We ran PET-MAD-S 1.6 (machine-learned potential) on ordered Cs₀.₆K₀.₄Cl (space group P4/mmm) and found that its lowest zone-centre optic mode frequency (negative when imaginary) is 13.28 cm⁻¹. When TiSi (space group Cmmm) (-0.8% biaxial strain in the (010) plane) is calculated with PBE, the lowest zone-centre optic mode frequency (negative when imaginary) is 128.9 cm⁻¹. When cubic boron phosphide (under biaxial strain of -4.5% in the (111) plane, other dimensions fixed) is calculated with PBEsol, the lowest zone-centre optic mode frequency (negative when imaginary) is 863.3 cm⁻¹, the mean clamped-ion dielectric constant is 9.395, the static refractive index n(0) averaged over directions is 3.065 and the birefringence n∥ − n⊥ relative to the optic axis is 0.058. As measured, unstrained BP (F-43m) has a refractive index of 3.32 (at 488 nm, 298 K, Brewster angle). As measured, unstrained BP (zinc-blende, F-43m) has an electronic permittivity of 8.2. When Cd3 Mg1 O6 Zn2 (space group P3m1) is calculated with PBE, the lowest zone-centre optic mode frequency (negative when imaginary) is 31.52 cm⁻¹. We ran PBE on LaB₆ (lanthanum hexaboride) (space group Pm3̄m) (under 10 GPa pressure) and found that its lowest zone-centre optic mode frequency (negative when imaginary) is 206.2 cm⁻¹. We ran EAM (force field) on FeNi2 (space group I4/mmm) and found that its lowest zone-centre optic mode frequency (negative when imaginary) is 183.0 cm⁻¹. When hexagonal close-packed manganese metal is calculated with MACE-MPA-0 (machine-learned potential), the lowest zone-centre optic mode frequency (negative when imaginary) is 132.3 cm⁻¹. We ran MACE-MPA-0 (machine-learned potential) on LaAgOTe (space group P3m1) and found that its lowest zone-centre optic mode frequency (negative when imaginary) is 30.74 cm⁻¹. We ran MACE-MPA-0+D3(BJ) (machine-learned potential) on Y3AlO6 (space group Cm) and found that its lowest zone-centre optic mode frequency (negative when imaginary) is 66.75 cm⁻¹. When MgCdTe2 (space group P-4m2) (-1.6% uniaxial strain along [001]) is calculated with PBEsol (remark: doubtful: the differences between the cells may be largely numerical noise or rounding), the lowest zone-centre optic mode frequency (negative when imaginary) is 47.83 cm⁻¹. When MoNi (space group P4/mmm) (+1.6% biaxial strain in the (001) plane, other dimensions held) is calculated with r²SCAN, the lowest zone-centre optic mode frequency (negative when imaginary) is 170.8 cm⁻¹. When sapphire (aluminum oxide) (under biaxial strain of -3.6% in the (0001) plane, other dimensions fixed) is calculated with PBE, the lowest zone-centre optic mode frequency (negative when imaginary) is 318.7 cm⁻¹ and the mean clamped-ion dielectric constant is 3.172. In experiments on unstrained Al2O3 (R-3c), the electronic permittivity is 3.1 (single crystal, 300 K). We ran MACE-MPA-0 (machine-learned potential) on thiospinel FeCo₂S₄ and found that its lowest zone-centre optic mode frequency (negative when imaginary) is 120.9 cm⁻¹. We ran GFN1-xTB (tight binding) on Ga5P3As2 (space group Cm) and found that its lowest zone-centre optic mode frequency (negative when imaginary) is 61.42 cm⁻¹. When a 2D sheet of SnS₂ (tin(IV) sulfide) (+3% in-plane biaxial strain) is calculated with PET-MAD-S 1.6 (machine-learned potential), the lowest zone-centre optic mode frequency (negative when imaginary) is 188.3 cm⁻¹. We ran PET-MAD-S 1.6 (machine-learned potential) on Y2InAs3 (space group P-6m2) and found that its lowest zone-centre optic mode frequency (negative when imaginary) is 46.44 cm⁻¹. When SnGe (space group P63mc) is calculated with LDA, the lowest zone-centre optic mode frequency (negative when imaginary) is 33.84 cm⁻¹. We ran rVV10 on ordered W₀.₅Mo₀.₅Te₂ (space group P6̄m2) (-1.6% [11̄00] uniaxial strain) and found that its lowest zone-centre optic mode frequency (negative when imaginary) is 21.77 cm⁻¹. When wurtzite Si₀.₅Ge₀.₅ is calculated with PBEsol, the lowest zone-centre optic mode frequency (negative when imaginary) is 66.12 cm⁻¹. We ran PBEsol on Ag1 Mo1 (space group R3̄m) and found that its lowest zone-centre optic mode frequency (negative when imaginary) is 95.79 cm⁻¹. We ran vdW-DF-cx on gamma-gallium(II) selenide and found that its lowest zone-centre optic mode frequency (negative when imaginary) is 57.23 cm⁻¹. We ran Vashishta (force field) on low cristobalite (silicon dioxide) (-1.5% [001] uniaxial strain) and found that its lowest zone-centre optic mode frequency (negative when imaginary) is 55.26 cm⁻¹. When ordered Cd₀.₅Hg₀.₅S₀.₅Te₀.₅ (space group R3m) ((0001)-plane biaxial strain: -1.5%) is calculated with Stillinger-Weber (force field), the lowest zone-centre optic mode frequency (negative when imaginary) is 55.84 cm⁻¹. We ran PET-OMat-S (machine-learned potential) on Mn1 Ni1 Pb1 Rh1 (space group F4̄3m) and found that its lowest zone-centre optic mode frequency (negative when imaginary) is 105.0 cm⁻¹.